crystal & system & functional & result \\
\hline
Cu interstitial embedded within the layer of free-standing monolayer InSe & - & r2SCAN+rVV10 & ground-state charge for electron chemical potential at midgap 1 e \\
second transition state in the aqueous cleavage of the Si-N bond of SiF3-NHSiH3 (a cluster model of silicon nitride) by H3PO4 with H3O⁺ & 3 further explicit waters, etchant at 1 mol/L, its parts already together, associative path; at this point: H transfer & B3LYP-D4/C-PCM & Si-N bond distance (bond to the leaving group) 1.777 Å; modulus of the imaginary frequency ω$_i$ 830 1/cm \\